First-principles data

With DFT-PBE, we obtain for Ti₅In₃Ga (space group P6₃/mcm) a volume per atom of 18.6 A^3/atom.
With DFT-HSE06, we obtain for BaSrSn (space group P4/nmm) a calculated lowest direct bandgap of 0.45 eV.
Calculations on SrHgCdF6 (space group P-6) with DFT-HSE06 yield a calculated E_g of 4.66 eV.
Calculations on ZnMoN₂ (space group P6̄m2) with DFT-r2SCAN yield a ρ of 7.44 g/cm^3, an energy relative to the most stable decomposition products of 76 meV/atom, a cohesive energy per atom of 4.53 eV atom⁻¹ and a Fermi-level density of states of 0.13 per eV per atom.
Calculations on PdHg₂Pb₂ (space group P4/mnc) with DFT-r2SCAN yield a net magnetization of 0.00 μ_B/atom.
Calculations on Ti4Mn4H (space group P4/mmm) (double counting: fixed, kelvin: 600) with PBEsol+DMFT at 600 K with a fixed double counting, paramagnetic yield a calculated paramagnetic-phase band gap from dynamical mean-field theory of 0.0 eV, a DMFT mass enhancement 1/Z of 1.6, a γ per formula unit (DMFT) of 33.4 mJ/(mol K²), a maximum single-axis long-lived local moment of the paramagnetic phase from DMFT of 0.7 μB and a largest equal-time local moment ⟨m_z²⟩^(1/2) from dynamical mean-field theory (DMFT) of 2.15 μB.
With GW (G0W0 from r²SCAN), we obtain for BaCu₂O₄ (space group Fmmm) (start: r²SCAN) a calculated E_g of 2.62 eV.
With DFT-r2SCAN, we obtain for YRhGe2 (space group Immm) a volume per atom of 18.8 A^3/atom.